DFT results

Crystal & Space group & Theory & Remark & Result & experimental value \\
\hline
fcc Au(111)/rock-salt MgO(100) junction, lattice match 2 & - & r2SCAN+rVV10 & this method failed a lab check: work of separation & W_sep 0.746 J m⁻² & - \\
body-centered tetragonal In(101)/cubic La2O3(110) junction & - & r2SCAN+rVV10 & this method failed a lab check: work of separation & W_sep 0.792 J m⁻² & - \\
rock-salt NdSb(100)/cubic CaO(100) junction & - & r2SCAN+rVV10 & - & shortest interatomic distance across the interface 2.34 Å; potential step due to the interface dipole 1.67 eV & - \\
tetragonal Ba2HfS4(001)/rhombohedral NiTiO3(10-14) junction, lattice match 2 & - & r2SCAN+rVV10 & - & W_sep 0.816 J m⁻²; shortest interatomic distance across the interface 2.45 Å; potential step due to the interface dipole -1.44 eV & - \\
interface between Sn(100) and Ta-terminated TaN(10−11) (tungsten carbide type) & - & r2SCAN+rVV10 & - & W_sep 2.93 J m⁻²; min(W_sep, 2γ_metal) 1.19 J m⁻²; wetting angle 0 deg; interfacial separation 2.41 Å & - \\
orthorhombic KO(111)/hexagonal MoTe2(0001) junction & - & r2SCAN+rVV10 & - & W_sep 0.297 J m⁻²; shortest interatomic distance across the interface 3.50 Å; potential step due to the interface dipole -2.09 eV & - \\
film of monoclinic NbAs2(001) on trigonal AgScSe2(10-10) & - & r2SCAN+rVV10 with HSE06 band edges & this method failed a lab check: a barrier's change between two metals on one substrate & Schottky barrier to the conduction band 0.640 eV; Schottky barrier to the valence band 0.711 eV & - \\
chalcopyrite CdSiAs2 & I-42d & r2SCAN+rVV10 & - & mass per unit volume 5.09 g cm⁻³; signed distance to the hull of all other phases (positive above) -49 meV/atom; cohesive energy of the solid 3.26 eV per atom & density = 5.12 g/cm³ (chalcopyrite, 298 K, X-ray) \\